* amorphous InGaZnO4, O atom (bonded to 1 Ga and 3 Zn; 2.87 Å from the defect) at an O vacancy holding two H (charge 0; as two H on metals; the missing O was bonded to 1 In, 1 Ga and 1 Zn; nearest metals Ga at 1.8 Å, Zn at 2.2 Å, In at 2.3 Å, Zn at 2.8 Å and Ga at 3.6 Å): HSE06 on r²SCAN geometries (remark: such values missed their lab check; a learned potential made the glass; includes a lasting rearrangement of the glass) ¹⁷O NMR quadrupolar coupling parameter C_Q -2.63 MHz